First-principles data

compound, space group, functional, remark, net moment [μB/atom]
SrZnSbF, #129, r2SCAN+rVV10, -, 0.0
calcium iron nitride (Ca11Fe2N10), #8, DFT-r2SCAN, the magnetic order is undecided, 0.0
orthorhombic AgTaO3, #63, DFT-HSE06, -, 0.0
palladium selenide (Pd13Se2), #2, DFT-r2SCAN, -, 0.0
HfZrSeS5, Pm, rev-vdW-DF2, -, 0.0
La-Au-Ga compound LaAu3Ga4, #123, r2SCAN+rVV10, -, 0.0
ThB4O8, C2/c, DFT-HSE06, -, 0.0
Zr5Ge2Te4, #166, r2SCAN+D4, -, 0.0
CuGaGeTe4, #82, DFT-r2SCAN, -, 0.0
Pr-Ni-Zn compound Pr12Ni6Zn, #204, DFT-r2SCAN, 4f moments left out, 0.0
radium titanium tantalum oxide (Ra3TiTa4O15), #7, DFT-r2SCAN, -, 0.0
Ti7Ge3O20, #65, DFT-r2SCAN, -, 0.0
lithium nickel oxide (LiNi3O4), #12, r2SCAN+U, -, 0.1
Mg-Ag-In compound MgAg4In, #12, DFT-r2SCAN, -, 0.0
barium chromium oxide (Ba5Cr5O14), #164, DFT-r2SCAN, the magnetic order is undecided, 0.0
Sc-Rh compound Sc3Rh4, #148, r2SCAN+rVV10, -, 0.0
iron nickel hydride (Fe3Ni4H), #107, DFT-r2SCAN, -, 1.4
kanonaite (MnAlSiO5), -, r2SCAN+U, -, 0.0
kyawthuite (BiSbO4), -, DFT-HSE06, -, 0.0
orthorhombic Ru2Ge3, -, DFT-HSE06, -, 0.0
Ti-Mo-Al compound Ti3MoAl2, #164, DFT-r2SCAN, -, 0.0
SnSbSe3, R3m, r2SCAN+rVV10, -, 0.0
hafnium vanadium fluoride (HfVF6), #225, DFT-r2SCAN, -, 0.0
CdSnSbP, #9, DFT-HSE06, -, 0.0